DFT results

Task: estimate the BEEF-vdW result for Li2InCl3 in Immm, orthorhombic.
Answer: hole effective mass mh* harmonically averaged over directions 0.862 m0